Computed values

Formula, Symmetry, Functional, Remark, Magnetic moment per atom [μB per atom]
Zn3SiAs2S2, P-4m2, r²SCAN, -, 0.00
Fe6SnSb (iron tin antimonide), P-6m2, r²SCAN, -, 2.00
SmScAl, I4/mmm, r²SCAN, 4f moments left out; the magnetic order is undecided, 0.08
NaAgAl2F8 (sodium silver aluminum fluoride), P2_1/c, HSE, -, 0.00
GaSbO4, P2_1/c, r²SCAN+rVV10, -, 0.00
Ba2BiAlO6 (barium bismuth aluminum oxide), R-3m, r²SCAN, -, 0.00
Dy3CdO2(BH4)2Br4F, P3, r²SCAN, 4f moments left out, 0.00
LaPd6Sn, P4/mmm, r²SCAN, -, 0.00
scheelite-type RbReO4, -, r²SCAN+rVV10, -, 0.00
PbCd3Si2O9, P2_1/c, r²SCAN, -, 0.00
UCo4B4 (uranium cobalt boride), P4_2/nmc, r²SCAN, the magnetic order is undecided, 0.17
Hf2Pb2N (hafnium lead nitride), P-3m1, r²SCAN, -, 0.00
RbAsSeS5, Pmn2_1, r²SCAN+rVV10, -, 0.00
Ta2Au6Al intermetallic, C2/m, r²SCAN, -, 0.00
BaSr7Zn8O16 (barium strontium zinc oxide), Pm, HSEsol, -, 0.00
ZnAlSbTe, Pmn21, r²SCAN+rVV10, -, 0.00
CsBaMgF5 (cesium barium magnesium fluoride), P4/nmm, r²SCAN+rVV10, -, 0.00
NiAlF7 (nickel aluminum fluoride), P2_1, r²SCAN+rVV10, -, 0.00
Ni2TiRe2TeO14, R3, r²SCAN+U+rVV10, -, 0.00
BiNi2O6 (bismuth nickel oxide), P-31m, r²SCANh, -, 0.00
Li3Mg2Zn2NbS8, P-4, SCAN, -, 0.00
Mn4GaSe4S4, F-43m, r²SCAN+rVV10, the magnetic order is undecided, 0.00
PbAl2O4, Ama2, r²SCAN, -, 0.00
Y2MnIrO6 (yttrium manganese iridium oxide), P2_1/c, HSE, -, 0.00
SnV4O12 (tin vanadium oxide), P-1, r²SCAN, -, 0.00
AlSi3PSe6, R3m, r²SCAN+rVV10, -, 0.00
ScNb3C3 (scandium niobium carbide), Pm-3m, r²SCAN, -, 0.00
Nb2Be17 intermetallic, R-3m, r²SCAN-L, -, 0.00
NbMo2O8F, P21/m, r²SCAN+rVV10, -, 0.00
La5Ni11, R3m, r²SCAN, -, 0.00
LuTh2SiC, Cmcm, r²SCAN, -, 0.00
BiMg2AlMo6O24, Pc, r²SCAN, -, 0.00